Zn₂BeO₃ (Imm2, no. 44) by r²SCAN → formation energy from the elements -2.0 eV per atom
Ba2Sr2CaTi5O15 (Pm) by HSE06 → computed min. direct gap 3.91 eV, computed band-gap energy (incl. SOC) 3.48 eV, ρ 5.26 g/cc, energy relative to the most stable decomposition products 15 meV per atom
Mg₂HgTe₃ (Cc, no. 9) by a thermal average over PBEsol's bands (fitted to HSE06's, with spin-orbit coupling) → n-type conductivity effective mass from HSE06 bands 0.171 mₑ
Sc₂MgGa₂ (P4/mbm, no. 127) by phonons alone in r2SCAN, at 300 K → electron MFP at room temperature from r²SCAN 4.2 nm
Ca₃SnSe₄ (R3̄m, no. 166), temperature: 600, bands: hse06, carriers: holes, doping: 19 by phonons at Γ and the response to a field (r2SCAN) → static dielectric constant εs (AMSET input) 27.5, effective polar optical phonon energy 22 meV
Ga2MoO6 (P42/mnm), temperature: 900, bands: hse06, carriers: holes, doping: 19 by AMSET without the carriers' screening of phonons (r2SCAN's bands fitted to HSE06's, with spin-orbit coupling) → μh (AMSET, 900 K) 1 cm2/V·s, AMSET hole mobility along the second-best axis at 900 K 1 cm2/V·s, Fröhlich scattering fraction for holes in the impurity-free crystal at 900 K 100 %, polar optical phonon scattering rate of holes in the pure crystal at 900 K 780.1 per ps, AMSET-calculated mobility at 900 K for a hole concentration of 10¹⁹ cm⁻³ 1 cm2/V·s, σ (p = 10¹⁹ cm⁻³, 900 K, AMSET) 2 S/cm
Bi₂(SeO₃)₂(SeO₄) (C2/c, no. 15) by r2SCANh → computed min. direct gap 5.04 eV, computed band-gap energy (incl. SOC) 4.47 eV, ρ 6.02 g/cc, energy relative to the most stable decomposition products -22 meV per atom
Si (Ia3̄, no. 206) by r²SCAN → computed band-gap energy 0.0 eV; vs measured: band gap 0.03 eV (BC8, direct)